Computed values

Q: What does DFT-PBE give for Mg2BePAs (P3m1)?
A: The formation energy is -0.4 eV per atom.